{"compound": "Au3NiLa3", "space_group": "Imm2", "method": "r²SCAN", "shortest Ni–Au bond length [angstrom]": 2.50, "shortest La–Ni bond length [angstrom]": 2.79, "distance between nearest gold atoms [angstrom]": 2.95, "shortest La–Au bond length [angstrom]": 3.12}